Calculated properties

ZnMgO₂ (Pmn2₁, #31), uniaxial strain ∥ [010]: +3% by PBE → maximum distance from O to its first-shell neighbors 2.059 Å, strain averaged over the two transverse directions -1.097 %
CdBa₂GeO₅ (Pmm2, #25), under 6 GPa by r²SCAN → maximum distance from O to its first-shell neighbors 2.142 Å, relative change in volume ΔV/V0 -6.293 %
WSnO₅ (Pm, #6), biaxial ε∥ = +1%, (001) plane by PBEsol → maximum distance from O to its first-shell neighbors 2.152 Å, strain along the (001) plane normal -0.137 %
goethite (HFeO₂) (Pnma, #62) by PBE (remark: not the ground state) → maximum distance from O to its first-shell neighbors 2.005 Å
Ti₂LaKO₆ (Amm2, #38), under 4 GPa by PBE → maximum distance from O to its first-shell neighbors 2.014 Å, relative change in volume ΔV/V0 -2.841 %
HMnO₂ (P2₁/c, #14), uniaxial strain ∥ [100]: -1.5% by LDA → maximum distance from O to its first-shell neighbors 1.233 Å, strain averaged over the two transverse directions 0.459 %
Ge₄N₄OS (Cm, #8), uniaxial strain ∥ [010]: -1% by LDA → maximum distance from O to its first-shell neighbors 1.754 Å, strain averaged over the two transverse directions 0.207 %
SnZrPb₂O₆ (Amm2, #38), biaxial ε∥ = -3%, (100) plane by r²SCAN → maximum distance from O to its first-shell neighbors 2.132 Å, strain along the (100) plane normal 1.979 %
SnHfSr₂O₆ (I4/m, #87), uniaxial strain ∥ [110]: +2%, transverse dimensions constant by LDA (remark: doubtful) → maximum distance from O to its first-shell neighbors 2.077 Å
ScSn2BiO6 (Imm2), at 6 GPa by PBE → maximum distance from O to its first-shell neighbors 2.201 Å, relative change in volume ΔV/V0 -7.461 %
SiO₂ (Ima2, #46), under 4 GPa by PBEsol → maximum distance from O to its first-shell neighbors 1.624 Å, relative change in volume ΔV/V0 -12.24 %
SnHfPb₂O₆ (Pmm2, #25), biaxial ε∥ = +1.2%, (001) plane by PBEsol → maximum distance from O to its first-shell neighbors 2.131 Å, strain along the (001) plane normal -0.867 %
Hf2ZrNbO8 (Pmm2), -2% biaxial strain in the (001) plane by PBEsol → maximum distance from O to its first-shell neighbors 2.631 Å, strain along the (001) plane normal 1.055 %
Zr₃HfO₈ (Amm2, #38), biaxial ε∥ = +1.5%, (001) plane by PBEsol → maximum distance from O to its first-shell neighbors 2.631 Å, strain along the (001) plane normal -0.580 %
LiYS₂O₈ (Amm2, #38), under 5 GPa by LDA → maximum distance from O to its first-shell neighbors 1.495 Å, relative change in volume ΔV/V0 -5.180 %
titanite (TiCaSiO₅) (C2/c, #15), biaxial ε∥ = +3%, (100) plane by PBEsol → maximum distance from O to its first-shell neighbors 1.912 Å, strain along the (100) plane normal -1.192 %
Zr₂SrBaO₆ (Amm2, #38), biaxial ε∥ = +3%, (010) plane by PBE → maximum distance from O to its first-shell neighbors 2.195 Å, strain along the (010) plane normal -1.923 %
GeSi₂O₆ (C222, #21) by PBE → maximum distance from O to its first-shell neighbors 1.744 Å
Y2TaNbO8 (C222), at 3 GPa by PBE → maximum distance from O to its first-shell neighbors 2.149 Å, relative change in volume ΔV/V0 -1.856 %
Zn₄MgO₅ (Imm2, #44), uniaxial strain ∥ [010]: +1.2% by r²SCAN → maximum distance from O to its first-shell neighbors 1.983 Å, strain averaged over the two transverse directions -0.463 %
Ti₅NbO₁₂ (C2/m, #12), biaxial ε∥ = -1.6%, (001) plane by PBEsol → maximum distance from O to its first-shell neighbors 2.001 Å, strain along the (001) plane normal 1.152 %
NbHf₂TiO₈ (P2, #3), uniaxial strain ∥ [010]: +1.5% by PBEsol → maximum distance from O to its first-shell neighbors 2.096 Å, strain averaged over the two transverse directions -0.661 %
Na₂Si₂O₅ (Ccc2, #37), biaxial ε∥ = +0.5%, (001) plane by r²SCAN → maximum distance from O to its first-shell neighbors 1.648 Å, strain along the (001) plane normal -0.311 %
Nb2O5 (Pmm2), +3% biaxial strain in the (001) plane by PBE → maximum distance from O to its first-shell neighbors 2.112 Å, strain along the (001) plane normal -1.823 %